Compound, Symmetry, System, Theory, Volume [Å³/atom]
Au₂CuInSn, P3m1, "biaxial ε∥ = -4.5%, (112̄0) plane", DFT-r2SCAN, 19.5